First-principles data

Compound	System	Functional	Remark	Forward barrier from the adsorbed state [eV]	ΔE‡ measured from the separated reactants [eV]	E$_a$,rev [eV]
amorphous SiO$_2$ with a surface OH density of 4.1 nm⁻²	etch step (*O)3SiF + H2(g) → (*O)2SiHF + *OH (H2 breaking the Si-O back bond), cleavage of the 1.63 Å bond of the Si initially coordinated by F at 1.58 Å and O at 1.60, 1.61 and 1.63 Å, cell area 1.45 nm²	HSE06-D3(BJ)//r²SCAN+rVV10 with a CCSD(T) cluster correction	r2SCAN+rVV10 missed its lab check on barriers; one patch of a glass that a learned potential made; one site of one small amorphous model; the reference surface relaxed to a lower form; the surface is metastable, as it has a lower form	2.66	2.58	2.42